## Al1 La1 Zn1 (P4/nmm), Y dopant on a La site, x_Y = 25%
DFT-PBEsol results
mean density of states in a window of roughly ±0.4 eV centred on E$_{F}$: 0.812 states/eV per atom

## Ca3 Ga1 N1 (Pm$\bar{3}$m), neutral vacant Ga site, 35-site supercell
DFT-HSE06 results
mean density of states in a window of roughly ±0.4 eV centred on E$_{F}$: 0.479 states/eV per atom

## SrMg2Sn2 (P4/nmm)
SCAN results
mean density of states in a window of roughly ±0.4 eV centred on E$_{F}$: 0.218 states/eV per atom

## Pd1 Pt1 Sn4 (P4/mmm), neutral vacant Sn site, 24-site supercell
DFT-PBEsol results
mean density of states in a window of roughly ±0.4 eV centred on E$_{F}$: 0.398 states/eV per atom

## Ag1 Al7 (P4/mmm), neutral Ag-on-Al antisite defect (site 3 of 4), 32-site supercell
DFT-HSE06 results
mean density of states in a window of roughly ±0.4 eV centred on E$_{F}$: 0.316 states/eV per atom

## Co1 H6 La1 Sr1 (F$\bar{4}$3m), neutral vacant La site, 36-site supercell
r2SCAN-L results
mean density of states in a window of roughly ±0.4 eV centred on E$_{F}$: 0.211 states/eV per atom
spin polarization P close to the Fermi level: 42.45 %
highest spin magnetic moment among all atomic sites: 0.772 Bohr magnetons

## Ag1 Au7 Sb2 Sn2 (C2/m), Ge dopant on a Sn site, 1 in every 8 substituted
DFT-r2SCAN results
mean density of states in a window of roughly ±0.4 eV centred on E$_{F}$: 0.353 states/eV per atom

## Ge1 Ni2 P1 Y1 (I4mm)
DFT-HSE06 results
mean density of states in a window of roughly ±0.4 eV centred on E$_{F}$: 0.326 states/eV per atom

## Ti2PdIn (P4/mmm), neutral Pd vacancy, 32-atom cell
DFT-r2SCAN results
mean density of states in a window of roughly ±0.4 eV centred on E$_{F}$: 1.135 states/eV per atom

## Y1 Zn9 Zr2 (C2/m), Ta dopant on a Zr site, 1 in every 6 substituted
GAM results
mean density of states in a window of roughly ±0.4 eV centred on E$_{F}$: 0.642 states/eV per atom

## Te1 Zr7 (Fm$\bar{3}$m)
DFT (LDA) results
mean density of states in a window of roughly ±0.4 eV centred on E$_{F}$: 1.219 states/eV per atom

## Mn2 Se4 Ti1 (P1), Sb dopant on a Se site (next to 3 Mn and 1 Ti), 1 in every 20 substituted
DFT-r2SCAN results
mean density of states in a window of roughly ±0.4 eV centred on E$_{F}$: 0.355 states/eV per atom
spin polarization P close to the Fermi level: 63.91 %
M$_{tot}$ per cell: 48.99 Bohr magnetons
highest spin magnetic moment among all atomic sites: 4.447 Bohr magnetons

## Au1 Cu5 Zn2 (Pbam), Ag dopant on an Au site, 1 in every 4 substituted
DFT-PBEsol results
mean density of states in a window of roughly ±0.4 eV centred on E$_{F}$: 0.293 states/eV per atom

## Mg5 Ni4 Sr2 Zn1 (Cmmm)
DFT-PBEsol results
mean density of states in a window of roughly ±0.4 eV centred on E$_{F}$: 0.550 states/eV per atom
Voigt–Reuss–Hill shear modulus: 30.27 GPa
VRH Young's modulus: 76.82 GPa
maximum zone-centre phonon frequency ω$_{max}$ of the modelled cell: 372.1 cm⁻¹
isotropic Poisson ratio (VRH): 0.269
isotropic aggregate V$_{P}$: 4.737 km/s

## Mn1 Pd9 Ti2 (P4/mmm), Re dopant on a Mn site, 1 in every 4 substituted
r2SCAN+rVV10 results
mean density of states in a window of roughly ±0.4 eV centred on E$_{F}$: 0.377 states/eV per atom
spin polarization P close to the Fermi level: 12.52 %
M$_{tot}$ per cell: 14.38 Bohr magnetons
highest spin magnetic moment among all atomic sites: 4.375 Bohr magnetons

## Au2 Nb3 (I4/mmm), W dopant on a Nb site (next to 2 Au and 12 Nb), x_W = 16.7%
LDA+SOC results
mean density of states in a window of roughly ±0.4 eV centred on E$_{F}$: 0.611 states/eV per atom

## Bi1 Ga1 Pt5 (P4/mmm)
HSEsol results
mean density of states in a window of roughly ±0.4 eV centred on E$_{F}$: 0.212 states/eV per atom

## O3 Os1 Pb1 (I4$_{1}$/amd), neutral vacant Os site, 40-site supercell
DFT-HSE06 results
mean density of states in a window of roughly ±0.4 eV centred on E$_{F}$: 0.432 states/eV per atom

## Mo1 Ta2 V3 (R$\bar{3}$m), neutral N interstitial defect, 24-site supercell
DFT-r2SCAN results
mean density of states in a window of roughly ±0.4 eV centred on E$_{F}$: 0.541 states/eV per atom

## Ir2 Sn1 U2 (P4/mbm), neutral Ir-on-Sn antisite defect, 30-site supercell
DFT-r2SCAN results
mean density of states in a window of roughly ±0.4 eV centred on E$_{F}$: 1.294 states/eV per atom
spin polarization P close to the Fermi level: 51.30 %
M$_{tot}$ per cell: 19.98 Bohr magnetons
highest spin magnetic moment among all atomic sites: 1.781 Bohr magnetons

## Ge1 Hf4 N2 P1 (P$\bar{6}$m2)
DFT-PBEsol results
mean density of states in a window of roughly ±0.4 eV centred on E$_{F}$: 0.327 states/eV per atom

## paramelaconite (Cu$_{4}$O$_{3}$), Ge dopant on an O site (site 2 of 2), x_Ge = 16.7%
DFT-PBEsol results
mean density of states in a window of roughly ±0.4 eV centred on E$_{F}$: 0.387 states/eV per atom
M$_{tot}$ per cell: 0.000 Bohr magnetons
highest spin magnetic moment among all atomic sites: 0.000 Bohr magnetons

## Al2 Pd3 Y1 (P6$_{3}$/mmc), neutral C interstitial defect, 36-site supercell
DFT-PBEsol results
mean density of states in a window of roughly ±0.4 eV centred on E$_{F}$: 0.434 states/eV per atom

## 1T-TiSe$_{2}$
r2SCAN+rVV10 results
remark: doubtful: the average over energy may be far from the value at the Fermi level itself, and can even change the other way
mean density of states in a window of roughly ±0.4 eV centred on E$_{F}$: 0.290 states/eV per atom